Simulation summary

At the r2SCAN meta-GGA level, TaPt2Ni [I-4m2] shows a longitudinal acoustic velocity (polycrystalline average) of 4.770 km s⁻¹, a transverse sound velocity vt of the polycrystalline aggregate of 2.407 km s⁻¹ and a θD from the mean sound velocity of 329.4 K.